DFT results

Compound & Symmetry & Method & Remark & Mixing enthalpy with respect to Imm2 Pb$_2$SnSeTe$_2$ and Imm2 Pb$_2$SnSTe$_2$ [meV per atom] \\
\hline
ordered Pb$_2$SnSe$_{0.5}$S$_{0.5}$Te$_2$ & No. 5 & optPBE-vdW & doubtful: the cell and its end members may not have kept one structure & 0.114 \\